MoCl5 precursor or reactant on an unpassivated α-Al2O3(0001) surface (coverage 0.73 per nm², intact) was studied in r²SCAN+rVV10 (remark: not checked against measurements; partly dissociated, with a bond stretched by over 18%; at best metastable, as a reacted form is lower in r2SCAN+rVV10; a bond of the surface opens), where its adsorption energy (negative if bound) equals -3.12 eV. MeCHO adsorbed on dried amorphous SiO2, with strained, exposed Si and 1.4 free OH per nm² (coverage 0.69 per nm², intact) was studied in RPBE-D3//r²SCAN+rVV10 (remark: the same calculation in r2SCAN+rVV10 missed its lab check; one small patch, and a learned potential made the glass; the surface is metastable, as it has a lower form; at best metastable, as a reacted form is lower in r2SCAN+rVV10), where its adsorption energy (negative if bound) equals -0.94 eV. CH3I* on Mo(110) was studied in rev-vdW-DF2 (remark: this method missed its lab check), where its adsorption energy (negative if bound) equals -1.29 eV and its formation energy (against CH4(g), HI(g) and H2(g)) equals -0.64 eV. BH3 precursor or reactant on an unpassivated monoclinic HfO2(-111) surface (coverage 0.76 per nm², intact) was studied in rev-vdW-DF2//r²SCAN+rVV10 (remark: not checked against measurements; counts from the monomer, though the vapour can be largely dimers), where its adsorption energy (negative if bound) equals -2.16 eV.